crystal & space group & theory & atomic volume [Å³ per atom] \\
\hline
tetragonal Ag₂GaGeSr & #107 & r²SCAN & 22 \\
RbSnS3 & P-1 & r2SCAN+rVV10 & 28 \\
tetragonal ordered Rb₀.₅K₀.₅NaS & #99 & r2SCAN+rVV10 & 26 \\
PbFe3(P2O7)2 & P21/c & r2SCAN+U & 12 \\